Computed values

- BaSi4O9 (P-6c2): r²SCAN C33 308.7 GPa, C44 73.95 GPa, Poisson's ratio νH in the Hill approximation 0.265, isotropic aggregate VP 8.236 km s⁻¹, polycrystalline transverse sound velocity 4.654 km s⁻¹, θD^el 667.5 K
- tetragonal Y3AgO (P4/mbm): PBEsol C33 140.2 GPa, C44 46.43 GPa, Poisson's ratio νH in the Hill approximation 0.276, isotropic aggregate VP 4.891 km s⁻¹, polycrystalline transverse sound velocity 2.721 km s⁻¹, θD^el 329.2 K
- hexagonal V2GaSi (P63/mmc): PBEsol C33 191.5 GPa, C44 133.4 GPa, Poisson's ratio νH in the Hill approximation 0.325, isotropic aggregate VP 6.080 km s⁻¹, polycrystalline transverse sound velocity 3.095 km s⁻¹, θD^el 421.7 K
- tetragonal ordered Nb0.8Ta0.2C (I4/m): PBEsol C33 702.2 GPa, C44 172.4 GPa, Poisson's ratio νH in the Hill approximation 0.232, isotropic aggregate VP 8.119 km s⁻¹, polycrystalline transverse sound velocity 4.797 km s⁻¹, θD^el 711.4 K
- tetragonal V4Pt5Pd (P4/mmm): PBEsol C33 424.6 GPa, C44 145.6 GPa, Poisson's ratio νH in the Hill approximation 0.282, isotropic aggregate VP 5.375 km s⁻¹, polycrystalline transverse sound velocity 2.961 km s⁻¹, θD^el 408.1 K
- tetragonal TaPt6Sn (P4/mmm): PBEsol C33 332.2 GPa, C44 63.23 GPa, Poisson's ratio νH in the Hill approximation 0.360, isotropic aggregate VP 4.243 km s⁻¹, polycrystalline transverse sound velocity 1.986 km s⁻¹, θD^el 265.3 K
- rhombohedral Nb3MoC4 (R-3m): r²SCAN C33 552.2 GPa, C44 238.7 GPa, Poisson's ratio νH in the Hill approximation 0.233, isotropic aggregate VP 8.653 km s⁻¹, polycrystalline transverse sound velocity 5.103 km s⁻¹, θD^el 756.5 K
- tetragonal CsClF (I4/mmm): BEEF-vdW C33 36.12 GPa, C44 3.74 GPa, Poisson's ratio νH in the Hill approximation 0.324, isotropic aggregate VP 2.695 km s⁻¹, polycrystalline transverse sound velocity 1.374 km s⁻¹, θD^el 145.2 K
- rhombohedral NaAg2YCl6 (R3): r²SCAN C33 41.28 GPa, C44 9.43 GPa, Poisson's ratio νH in the Hill approximation 0.384, isotropic aggregate VP 3.530 km s⁻¹, polycrystalline transverse sound velocity 1.531 km s⁻¹, θD^el 175.4 K
- trigonal Cs2TeO3 (P321): r²SCAN C33 32.38 GPa, C44 6.09 GPa, Poisson's ratio νH in the Hill approximation 0.334, isotropic aggregate VP 2.627 km s⁻¹, polycrystalline transverse sound velocity 1.313 km s⁻¹, θD^el 146.8 K
- tetragonal ordered CaIn0.8Al0.2 (P4/mmm): PBEsol C33 50.93 GPa, C44 42.38 GPa, Poisson's ratio νH in the Hill approximation 0.249
- rhombohedral Ti5C4O (R-3m): r²SCAN C33 463.8 GPa, C44 158.6 GPa, Poisson's ratio νH in the Hill approximation 0.217, isotropic aggregate VP 9.794 km s⁻¹, polycrystalline transverse sound velocity 5.888 km s⁻¹, θD^el 896.8 K
- Cu7Pb (I4/mmm): HSE06 (remark: doubtful: it relaxed to a cell whose proportions differ from the given one's by over 8%) C33 105.9 GPa, C44 51.78 GPa, Poisson's ratio νH in the Hill approximation 0.420, isotropic aggregate VP 3.597 km s⁻¹, polycrystalline transverse sound velocity 1.334 km s⁻¹, θD^el 188.3 K
- tetragonal Mg2Pt9Au (P4/mmm): r²SCAN C33 285.2 GPa, C44 75.55 GPa, Poisson's ratio νH in the Hill approximation 0.358, isotropic aggregate VP 4.133 km s⁻¹, polycrystalline transverse sound velocity 1.944 km s⁻¹, θD^el 262.0 K
- tetragonal ScZrBi (P4/nmm): r²SCAN C33 156.2 GPa, C44 29.29 GPa, Poisson's ratio νH in the Hill approximation 0.321
- trigonal BaMgAg2P2O8 (P-3): PBEsol C33 121.3 GPa, C44 38.19 GPa, Poisson's ratio νH in the Hill approximation 0.311, isotropic aggregate VP 5.350 km s⁻¹, polycrystalline transverse sound velocity 2.800 km s⁻¹, θD^el 402.6 K
- tetragonal Ni6CuAgGa4 (I4/mmm): r²SCAN C33 180.8 GPa, C44 101.1 GPa, Poisson's ratio νH in the Hill approximation 0.378, isotropic aggregate VP 5.006 km s⁻¹, polycrystalline transverse sound velocity 2.221 km s⁻¹, θD^el 325.3 K
- Sc4Co2NiZn (R-3m): r²SCAN C33 183.8 GPa, C44 50.00 GPa, Poisson's ratio νH in the Hill approximation 0.307, isotropic aggregate VP 5.699 km s⁻¹, polycrystalline transverse sound velocity 3.009 km s⁻¹, θD^el 398.4 K
- tetragonal ordered In0.75Ga0.25P (I-42m): BEEF-vdW C33 92.44 GPa, C44 45.37 GPa, Poisson's ratio νH in the Hill approximation 0.262, calculated Vickers hardness (empirical relation) 5.238 GPa, isotropic aggregate VP 4.928 km s⁻¹, polycrystalline transverse sound velocity 2.797 km s⁻¹
- rhombohedral SrIn2O4 (R-3m): r2SCAN+D3(BJ) C33 216.9 GPa, C44 37.80 GPa, Poisson's ratio νH in the Hill approximation 0.364
- hexagonal CaZnOS (P63mc): PBEsol C33 106.8 GPa, C44 34.16 GPa, Poisson's ratio νH in the Hill approximation 0.300, isotropic aggregate VP 5.779 km s⁻¹, polycrystalline transverse sound velocity 3.091 km s⁻¹, θD^el 399.8 K
- tetragonal WRu8 (I4/mmm): PBEsol C33 499.0 GPa, C44 243.7 GPa, Poisson's ratio νH in the Hill approximation 0.272, isotropic aggregate VP 6.585 km s⁻¹, polycrystalline transverse sound velocity 3.683 km s⁻¹, θD^el 510.9 K
- rhombohedral RbCuF6 (R-3): PBEsol C33 40.92 GPa, C44 2.46 GPa, Poisson's ratio νH in the Hill approximation 0.399, isotropic aggregate VP 2.418 km s⁻¹, polycrystalline transverse sound velocity 0.990 km s⁻¹, θD^el 136.2 K
- trigonal K3ClBr2 (P-3m1): LDA C33 28.99 GPa, C44 18.47 GPa, Poisson's ratio νH in the Hill approximation 0.301, isotropic aggregate VP 3.585 km s⁻¹, polycrystalline transverse sound velocity 1.912 km s⁻¹, θD^el 202.6 K
- trigonal Zr3NbIn2C2 (P3m1): PBEsol C33 234.6 GPa, C44 90.41 GPa, Poisson's ratio νH in the Hill approximation 0.238, isotropic aggregate VP 5.764 km s⁻¹, polycrystalline transverse sound velocity 3.379 km s⁻¹, θD^el 431.8 K
- tetragonal ReNi4 (I4/m): HSE06 C33 384.7 GPa, C44 179.5 GPa, Poisson's ratio νH in the Hill approximation 0.294, isotropic aggregate VP 5.916 km s⁻¹, polycrystalline transverse sound velocity 3.193 km s⁻¹, θD^el 476.2 K
- tetragonal Li2BaGeO4 (I-42m): PBEsol C33 116.5 GPa, C44 30.84 GPa, Poisson's ratio νH in the Hill approximation 0.312, isotropic aggregate VP 5.324 km s⁻¹, polycrystalline transverse sound velocity 2.780 km s⁻¹, θD^el 395.9 K
- trigonal Pb3Cl4Br2 (P-3m1): LDA C33 61.37 GPa, C44 17.95 GPa, Poisson's ratio νH in the Hill approximation 0.397, isotropic aggregate VP 3.344 km s⁻¹, polycrystalline transverse sound velocity 1.380 km s⁻¹, θD^el 153.4 K
- tetragonal V3Pd2Pt (P4/mmm): r²SCAN (remark: doubtful) C33 367.2 GPa
- tetragonal Cr5Cu (P4/mmm): PBEsol C33 300.5 GPa, C44 98.64 GPa, Poisson's ratio νH in the Hill approximation 0.333, isotropic aggregate VP 6.901 km s⁻¹, polycrystalline transverse sound velocity 3.455 km s⁻¹, θD^el 514.4 K
- tetragonal TiAg2Al5 (I4/mmm), in the unit cell of TiCo2Al5: PBEsol C33 254.8 GPa, C44 133.1 GPa, Poisson's ratio νH in the Hill approximation 0.326, isotropic aggregate VP 7.274 km s⁻¹, polycrystalline transverse sound velocity 3.697 km s⁻¹, θD^el 518.4 K
- rhombohedral PdAgSn6 (R-3): PBEsol C33 62.74 GPa, C44 16.02 GPa, Poisson's ratio νH in the Hill approximation 0.408, isotropic aggregate VP 3.210 km s⁻¹, polycrystalline transverse sound velocity 1.264 km s⁻¹, θD^el 147.2 K